{"compound": "LaAl2C", "space_group": "P6222", "method": "MACE-MPA-0 (machine-learned potential)", "bulk modulus [GPa]": 89}
{"compound": "zinc-blende GaP", "space_group": "F-43m", "method": "optB88-vdW", "ν (Hill average)": 0.230, "Vickers hardness HV from an empirical formula [GPa]": 7.556, "vL (polycrystal) [km s⁻¹]": 5.995, "S-wave velocity of the polycrystalline material [km s⁻¹]": 3.549, "elastic Debye temperature θD [K]": 423.9, "observed": "Poisson's ratio 0.31 (single crystal), hardness 940 kgf/mm² (zincblende), longitudinal speed of sound 6.32 km/s (298 K), transverse speed of sound 3.75 km/s, Debye temperature 450 K (zincblende)"}
{"compound": "PbCdBr4", "system": "two-dimensional structure, +0.5% biaxial strain in its plane", "method": "PBEsol", "orientationally averaged effective hole mass (harmonic average) [m_e]": 1.125, "elastic strain energy [meV per atom]": 0.128, "mean in-plane stress (σxx + σyy)/2 (negative in compression) [N/m]": 0.136}
{"compound": "TaSe2", "system": "two-dimensional structure, +2% biaxial strain in its plane", "method": "PBE", "mean density of states in a window of roughly ±0.2 eV centred on EF [states/eV per atom]": 0.834, "elastic strain energy [meV per atom]": 10.87, "mean in-plane stress (σxx + σyy)/2 (negative in compression) [N/m]": 2.445}
{"compound": "Cd3HgSTe3", "space_group": "Pmm2", "system": "on the lattice of Zn3HgSTe3", "method": "r²SCAN+SOC", "calculated smallest direct gap [eV]": 0.575}
{"compound": "Ti2PtPdSi4", "space_group": "Pm", "system": "at 10 GPa", "method": "PBE", "atomic volume [Å³/atom]": 14.0}
{"compound": "Mg2Zn2TeSe3", "space_group": "Fmm2", "method": "PBE", "lattice parameter along the a axis [Å]": 8.435, "b-axis length [Å]": 8.474, "unit-cell parameter c [Å]": 12.00, "ρ [g/cm^3]": 4.212, "mean nearest-neighbour (NN) spacing [Å]": 2.549, "minimum distance from Zn to its nearest neighbors [Å]": 2.500}
{"compound": "Ti4CN", "space_group": "I-4m2", "system": "+2% uniaxial strain along [100], other dimensions held", "method": "PBEsol", "mean density of states in a window of roughly ±0.2 eV centred on EF [states/eV per atom]": 0.549, "elastic strain energy [meV per atom]": 5.664, "uniaxial stress σ (positive in tension) [GPa]": 7.487}
{"compound": "Si5C4Ge", "space_group": "I-4", "system": "-0.5% biaxial strain in the (001) plane", "method": "HSE06@PBE", "calculated smallest direct gap [eV]": 1.738}
{"compound": "4H-SrMnO3", "space_group": "P63/mmc", "system": "-4.5% biaxial strain in the (0001) plane, other dimensions held", "method": "PBE", "remark": "not the ground state", "magnetic moment per atom [Bohr magnetons per atom]": 0.60}
{"compound": "Hg2TeS", "space_group": "Fmmm", "system": "at 4 GPa", "method": "PBEsol", "atomic volume [Å³/atom]": 23.0}
{"compound": "Li4PCl", "space_group": "R-3m", "system": "-3% biaxial strain in the (0001) plane", "method": "PBEsol", "atomic volume [Å³/atom]": 16.9}